{"compound": "NbRuCoAg", "space_group": "Pmmm", "system": "Fe substituting for Co, 1 in 8", "method": "PBEsol+DMFT", "largest lasting moment of a d shell in the paramagnet [μB]": 2.054, "largest instantaneous moment of a d shell [μB]": 2.460}